Computed values

Task: estimate the RPBE//rev-vdW-DF2 result for the formation of TiCpCl2* and AlH$_{2}$Cl* from TiCpCl3* and AlH$_{2}$* on the Al-terminated γ-TiAl(110) slab (remark: this method puts whole depositions too far uphill; may include the slab's own magnetism; a bond is so stretched that an adsorbate may be little more than its pieces).
Answer: surface reaction energy ΔE, each adsorbate in its own cell -0.81 eV

Q: What does ωB97M-V//r2SCAN+rVV10 give for the reaction [C4H11O3Si]* + Mo(CO)6 → [C4H11O3Si]Mo(CO)5* + CO at a full inhibitor layer of butyltrihydroxysilane (bound by Si(nBu)(OH)3 + NH2* → SiC4H11O3* + NH3; 3.4 per nm²) on amorphous Si$_{3}$N$_{4}$ surface with 4.3 NH$_{2}$ nm⁻² and 4.3 NH nm⁻² (simulation cell cross-section 1.16 nm²) (remark: not checked against measurements; its edge-sharing tetrahedra may be unusually reactive; one patch of a glass that a learned potential made; the separated products may be too high; the slab has a lower form)?
A: The net reaction energy with reactants and products at infinite separation is 1.08 eV.

Task: estimate the rev-vdW-DF2 result for the reaction Rh(acac)(CO)2* → Rh(CO)2* + acac* on Al/Rh-terminated RhAl(110) (acac: acetylacetonate) (remark: this method puts whole depositions too far uphill).
Answer: surface reaction energy ΔE, each adsorbate in its own cell -0.73 eV

Q: What does rev-vdW-DF2 give for the decomposition of surface-bound MoF$_{2}$ to surface-bound MoF and F on Mo(110) with 6.2 coadsorbed I atoms per nm² (cell cross-section 1.12 nm^2) (remark: this method puts whole depositions too far uphill)?
A: The surface reaction energy ΔE, each adsorbate in its own cell is -0.14 eV.